First-principles data

gas-phase reaction e + AlH<sub>2</sub>(OH<sub>2</sub>) → H<sub>2</sub>O⁺ + AlH<sub>2</sub> + 2e; PBE0-D3(BJ)//ωB97X-D3(BJ) (remark: not checked against measurements); thermochemical reaction threshold ΔE(0 K) 13.03 eV
HfO<sub>2</sub>, polar orthorhombic phase (Pca21), film orientation (001), biaxial strain -1%, domain state: single, tensor axes: 1 = long axis, 3 = P direction from the fluorite reference; PBEsol (remark: not checked against measurements); effective piezoelectric coefficient d<sub>33</sub>,f of a clamped film along the film normal -2.57 pm/V
surface reaction AlH3F* + RuF4* ⟶ RuHF4* + AlH2F* on the Al-terminated RuAl(100) slab; RPBE//rev-vdW-DF2 (remark: this method puts whole depositions too far uphill); energy of reaction with all species adsorbed separately 0.79 eV
tungsten at the Σ5 (210)[001] symmetric tilt grain boundary in fcc copper, 0.86 nm² per solute atom; r2SCAN (remark: not checked against measurements); energy change on moving the solute from a substitutional site in bulk Cu to its most stable site on either fracture surface -0.46 eV